* CaSn2Br6 in C2/m: LDA m_e* 0.49 m0
* PdNi4, (110) film, about 9 Å thick ({100} on the underlying cubic axes), with Fe for the outermost Pd: LDA magnetic moment per atom 0.81 Bohr magnetons per atom
* (1 0 0) Rh2 Sc1 Si2 surface in No. 139, 3.9 Å slab: r²SCAN work function Φ 4.65 eV
* Cu1 Sc4 Zr1 in No. 123, neutral nitrogen interstitial, 24-atom simulation cell: BLYP density of states N(E) averaged over approximately E_F ± 0.4 eV 1.273 states/eV per atom
* Ba3SrNb2O9 in P-3m1: PBEsol ⟨ε_∞⟩ 4.579, mean long-wavelength refractive index 2.140, optical birefringence (extraordinary minus ordinary) -0.109
* eta2-AlCu in C2/m: OFR2 density of states N(E) averaged over approximately E_F ± 0.4 eV 0.213 states/eV per atom
* ScZrS in P4/nmm, Mo substituting for Sc, 1 in 8: PET-OMat-S (machine-learned potential) substitution energy 3.03 eV
* Ag1 Cl3 Mg1 in No. 148: PBEsol elastic stiffness constant C33 49.70 GPa, elastic stiffness constant C44 3.09 GPa, ν_H 0.422, aggregate compressional wave velocity V_P 3.825 km/s, polycrystalline shear wave velocity 1.406 km/s, θ_D from elastic constants 170.7 K